DFT results

RbAmO₂F₂ (R3̄m, No. 166), (112̄0) plane strained biaxially by +2.25%, remaining dimensions unchanged; HSE06 (remark: doubtful); calculated band gap: 2.74 eV
CdZnS2 (P-4m2); PBEsol; volume: 21.9 Å³ per atom
CS2 (Pnma), at 0.5 GPa; r2SCAN+D3(BJ)-ATM; calculated smallest direct gap: 3.170 eV
Y4AsP2Sb (Cmmm); PBEsol; density of states within about 0.4 eV of the Fermi level: 0.138 states/eV per atom
calcium ruthenium oxide (CaRuO₄) (I4₁/amd, No. 141); SCAN (remark: doubtful: it includes the strain energy of another functional's geometry); energy of formation: -1.73 eV per atom
SO₂ (Aea2, No. 41), under uniaxial strain of -2% in the [010] direction; B1WC; calculated smallest direct gap: 5.021 eV
GaB₄Sb₃P₂ (R3m, No. 160); r2SCAN; density of states within about 0.2 eV of the Fermi level: 0.195 states/eV per atom
niobium chromium nitride (Nb₃CrN₃) (Immm, No. 71); SevenNet-l3i5 (machine-learned potential); volume: 11.4 Å³ per atom
hafnium tantalum niobium sulfide (HfTaNb₂S₈) (C2/m, No. 12), +2% equibiaxial strain in (100); r2SCAN+D3(BJ); calculated band gap: 0.00 eV
magnesium titanium oxide (Mg₂TiO₄) (Imma, No. 74); HSE06; lattice constant a: 5.872 Å; lattice constant b: 12.04 Å; lattice constant c: 8.449 Å; density: 3.570 g/cm³; mean distance to the nearest neighbour: 1.897 Å; shortest distance from Mg to its first shell of neighbours: 2.030 Å [experiment: Mg2TiO4 (Fd-3m): density 3.52 g/cm³ (single crystal, synthetic octahedral crystals, specific gravity)]
Be₂ZnSe₂Te (I4̄m2, No. 119); MS-B86bl (remark: doubtful: it includes the strain energy of another functional's geometry); energy of formation: -0.60 eV per atom
Ru₃CoPtNi intermetallic (P4mm, No. 99); LDA; net moment: 0.16 μB per atom